The reaction O-Zr(NEtMe)2(OH)* + H2O → O-Zr(NEtMe)(OH)2* + HNEtMe (co-reactant's ligand exchange; following O-H* + Zr(NEtMe)4 → O-Zr(NEtMe)3* + HNEtMe and then O-Zr(NEtMe)3* + H2O → O-Zr(NEtMe)2(OH)* + HNEtMe; the grafted Zr is bonded to one O and one OH of the surface) on (101) surface of α-cristobalite SiO$_2$ with 4.9 Q³ silanols per nm² (cell area 1.63 nm²) was studied in r²SCAN+rVV10, where its lower limit on ν$_i$ of the TS imaginary mode equals 574 1/cm. Within r²SCAN+rVV10, the reaction P(SiH3)3(g) → P(SiH3)2* + SiH3* (dissociative adsorption) at the two atoms of one dimer (bare Si and bare Si) on (001)-oriented Si with an otherwise Cl-saturated 2×1 surface reconstruction (cell area 2.36 nm²) (remark: so low a frequency is only rough) is found to have a lower limit on ν$_i$ of the TS imaginary mode of 173 1/cm.